First-principles data

rSCAN predicts that Cd3STe2 in Imm2 (-1% biaxial strain in the (001) plane) has a calculated Eg^dir of 0.907 eV.
RS-DDH predicts that Al₂InN₃ in P3̄m1, trigonal (external pressure of 9 GPa) has a calculated Eg^dir of 4.582 eV.